DFT results

With r2SCAN meta-GGA, we obtain for PdP2 (space group C2/c) an average distance from the Pd site to its 4 nearest neighbors of 2.347 angstrom. Calculations on BaPd₂As₂ (space group C2/m) with DFT (PBE) yield an average distance from the Pd site to its 4 nearest neighbors of 2.598 angstrom.